the reaction cyclo[C(CHCH2)CHCHCHCH]* → cyclo[C(CHCH)CHCHCHCH]* + H* on Al/Ru-terminated RuAl(110) / optB88-vdW//rev-vdW-DF2 (remark: the same calculation in rev-vdW-DF2 missed its lab check) / Ea from the adsorbed reactant: 0.28 eV
reaction iPr-amd* → CH3CH(CH3)NC(CH3)NC(CH3)CH3* + H* on Al-terminated NiAl(100), iPr-amd: N,N'-diisopropylacetamidinate / optB88-vdW//rev-vdW-DF2 (remark: the same calculation in rev-vdW-DF2 missed its lab check) / Ea from the adsorbed reactant: 0.63 eV